Simulation summary

- amorphous InGaZnO4 (cooled at 270 K/ps), In atom (bonded to 5 O and 1 H; to 6 O without the defect; 2.08 Å from the defect) at an O vacancy holding two H (charge 0; as two H on metals; the missing O was bonded to 2 In and 2 Zn; nearest metals Zn at 1.8 Å, Zn at 2.0 Å, In at 2.2 Å, Ga at 3.4 Å and Ga at 3.5 Å): DFT-r2SCAN (remark: such values missed their lab check, which had only other elements; a learned potential made the glass; includes a lasting rearrangement of the glass) indium-115 quadrupolar coupling C_Q 233 MHz, quadrupole asymmetry parameter η 0.83